Formula  System  Method  Remark  Common logarithm of the fraction of sites occupied by the intact molecule at equilibrium at 250 °C, disregarding reactions
amorphous Si₃N₄, surface groups: 4.3 NH₂/nm² + 4.3 NH/nm²  (cyclopentadienyl)tris(dimethylamido)hafnium adsorbed on a full inhibitor layer of 2,2,6,6-tetramethyl-3,5-heptanedione (enol) (bound by Hthd + NH2* → C11H19O2* + NH3; 1.7 per nm²), less one molecule per cell,, 1.16 nm² periodic slab, gas held at 10 Pa  transition-state theory on ωB97M-V//r²SCAN+rVV10  not checked against measurements; one patch of a glass that a learned potential made; the reference layer relaxed to a lower form; the slab has a lower form; with estimated vibrations  -5.8
amorphous SiO₂ with 4.1 OH per 100 Å² of surface  tetrakis(dimethylamido)titanium adsorbed, 1.45 nm² periodic slab, gas held at 10 Pa  transition-state theory on optB88-vdW//r²SCAN+rVV10  not checked against measurements; one patch of a glass that a learned potential made; the slab has a lower form  -2.8
amorphous HfO₂ with 6.7 OH per 100 Å² of surface  tetrakis(tert-butoxo)hafnium adsorbed on a full inhibitor layer of aniline (bound by aniline + OH* → C6H6N* + H2O; 4.2 per nm²), less one molecule per cell,, 1.19 nm² periodic slab, gas held at 10 Pa  transition-state theory on optB88-vdW//r²SCAN+rVV10  not checked against measurements; crowded by its periodic images; one patch of a glass that a learned potential made; with estimated vibrations  -3.3
clean Ru(0001)  RuO4 adsorbed on a full inhibitor layer of 1,3-dimethylimidazol-2-ylidene (bound by IMe → C5H7N2* + ½ H2; 3.8 per nm²), 1.57 nm² periodic slab, gas held at 10 Pa  transition-state theory on rev-vdW-DF2//r²SCAN+rVV10  not checked against measurements; the adsorbed precursor is ionized, so this holds only at about one per cell; with estimated vibrations  0.0
clean W(110)  bis(ethylbenzene)molybdenum adsorbed on a full inhibitor layer of butanethiol (bound by BuSH → C4H9* + S* + ½ H2; 2.7 per nm²), 1.48 nm² periodic slab, gas held at 10 Pa  transition-state theory on rev-vdW-DF2//r²SCAN+rVV10  not checked against measurements; a structure isn't fully relaxed; with estimated vibrations  -7.3